First-principles data

SnRb2As2 (space group Ibam) / derived from HSE06, and from the study of doping limits (r²SCAN+rVV10, against HSE06's band edges) / energy difference between the n-type and p-type doping limits: 2.12 eV
defect chalcopyrite Al2HgTe4 / derived from HSE06, and from the study of doping limits (r²SCAN+rVV10, against HSE06's band edges) / energy difference between the n-type and p-type doping limits: 1.24 eV
BeHg3Te4 (space group I-42m) / derived from HSE06, and from the study of doping limits (r²SCAN+rVV10, against HSE06's band edges) / energy difference between the n-type and p-type doping limits: 1.33 eV
MgAg2GeTe4 (space group I-42m) / derived from HSE06, and from the study of doping limits (r²SCAN, against HSE06's band edges) / energy difference between the n-type and p-type doping limits: 0.40 eV
CuSbS (space group Pnma) / derived from HSE06, and from the study of doping limits (r²SCAN+rVV10, against HSE06's band edges) / energy difference between the n-type and p-type doping limits: 1.53 eV
Zn3TeS2 (space group Cc) / derived from HSE06, and from the study of doping limits (r²SCAN+rVV10, against HSE06's band edges) / energy difference between the n-type and p-type doping limits: 2.73 eV
ordered Cd0.75Zn0.25Te (space group I-42m) / derived from HSE06, and from the study of doping limits (r²SCAN+rVV10, against HSE06's band edges) / energy difference between the n-type and p-type doping limits: 2.11 eV
CdAg2SiTeSe3 (space group P1) / derived from HSE06, and from the study of doping limits (r²SCAN+rVV10, against HSE06's band edges) / energy difference between the n-type and p-type doping limits: 0.63 eV
ZnMgSi2P4 (space group I-4) / derived from HSE06, and from the study of doping limits (r²SCAN, against HSE06's band edges) / energy difference between the n-type and p-type doping limits: 1.66 eV
Ga4CdAs4S (space group R3m) / derived from HSE06, and from the study of doping limits (r²SCAN, against HSE06's band edges) / energy difference between the n-type and p-type doping limits: 1.65 eV
ordered Cd0.25Zn0.75Te (space group P-43m) / derived from HSE06, and from the study of doping limits (r²SCAN+rVV10, against HSE06's band edges) / energy difference between the n-type and p-type doping limits: 2.29 eV
Lu2Se3 (space group Fddd) / derived from HSE06, and from the study of doping limits (r²SCAN, against HSE06's band edges) / energy difference between the n-type and p-type doping limits: 2.71 eV
AlAsO3 (space group R-3) / derived from HSE06, and from the study of doping limits (r²SCAN+rVV10, against HSE06's band edges) / energy difference between the n-type and p-type doping limits: 3.16 eV
Zn2HfO4 (space group C2/m) / derived from HSE06, and from the study of doping limits (r²SCAN, against HSE06's band edges) / energy difference between the n-type and p-type doping limits: 2.78 eV
TlGe3SbTe5 (space group R3m) / derived from HSE06, and from the study of doping limits (r²SCAN, against HSE06's band edges) / energy difference between the n-type and p-type doping limits: -0.01 eV
chalcopyrite CuBS2 / derived from HSE06, and from the study of doping limits (r²SCAN, against HSE06's band edges) / energy difference between the n-type and p-type doping limits: 2.00 eV